{"compound": "ScCl3", "space_group": "R-3", "system": "+4.5% biaxial strain in the (0001) plane", "method": "PBE+D3(BJ)", "remark": "without LO-TO splitting", "maximum zone-center phonon frequency (no LO-TO splitting) [cm^-1]": 325}